Calculated properties

HSE06-D3(BJ)//r2SCAN+rVV10 predicts that RuO4 adsorbed on a full inhibitor layer of octylphosphonic acid (bound by OctPO3H2 + OH* → PC8H18O3* + H2O; 4.1 per nm²) on OH-terminated amorphous SiO2 (4.1 OH nm⁻²) (1.45 nm² supercell) (remark: not checked against measurements; one patch of a glass that a learned potential made; the slab has a lower form) has a molecular adsorption energy (negative if bound) of -0.62 eV.